DFT results

1. InGaZnO4 in a low-density amorphous state at 4.75 g/cm³, O atom (bonded to 3 In and 1 Zn; 3.28 Å from the defect) at interstitial H (charge +1; as a hydroxyl; nearest metals In at 2.5 Å, In at 2.6 Å, In at 2.7 Å, Zn at 2.9 Å and Ga at 3.2 Å): LAK on r2SCAN geometries (remark: such values missed their lab check; a learned potential made the glass) C_Q(¹⁷O) 2.98 MHz